DFT results

We ran hybrid DFT (HSE06) on Fe-langasite Fe₃Ba₃SbSi₂O₁₄ and found that its volume is 14.5 Å³/atom.